a regular As-As bond with added NH near the interface of Al2O3 on As-terminated GaAs(001), 1.0 Å into the GaAs from interface 1, the upper As-terminated (001) face of GaAs against Al2O3 by DFT (r2SCAN) (remark: one site in one model; a lower structure may be missing; the passivant doesn't stay bonded at the defect; includes a wider rearrangement of the stack; not checked against measurements) → binding energy (positive if bound) relative to a free NH radical, charge -1 before and after 5.05 eV, binding energy (positive if bound) relative to a free NH radical, Fermi level at the VBM of GaAs 3.83 eV, NH-radical binding energy, positive if bound, Fermi level at the gap center of GaAs 4.58 eV, binding energy of NH (positive for bound) referenced to the free NH radical, E$_{F}$ at the conduction-band minimum of GaAs 5.44 eV
oxygen vacancy after NH addition in the near-interface region of an all-amorphous SiO$_{2}$-on-InGaZnO$_{4}$ stack (model #2), 5.7 Å into the a-SiO$_{2}$ from interface 2 by DFT (r2SCAN) (remark: one site in one model; a lower state of another sort isn't counted; not checked against measurements) → BE w.r.t. free NH radical (E$_{F}$ at amorphous InGaZnO$_{4}$ VB maximum, positive = bound) 3.65 eV, binding energy of NH relative to the free radical (Fermi energy at the centre of the band gap of amorphous InGaZnO$_{4}$, positive if favourable) 5.16 eV, BE w.r.t. free NH radical (E$_{F}$ at amorphous InGaZnO$_{4}$ CB minimum, positive = bound) 6.67 eV